[GGA-PBE] cubic BaO3Ti, external pressure of 3 GPa (remark: doubtful): hole effective mass mh* harmonically averaged over directions = 1.153 m_0
[GGA-PBE] monoclinic F5MgSb (space group P21/c, monoclinic), (010) in-plane biaxial strain of -0.8%: hole effective mass mh* harmonically averaged over directions = 3.506 m_0, strain energy = 0.706 meV/atom, average in-plane stress (tensile positive) = -0.537 GPa
[GGA-PBE] rhombohedral ordered Sc0.5In0.5N (space group R-3m, rhombohedral): hole effective mass mh* harmonically averaged over directions = 0.419 m_0
[PBE+D4] trigonal GaIn5P6 (space group P3m1, trigonal): hole effective mass mh* harmonically averaged over directions = 0.139 m_0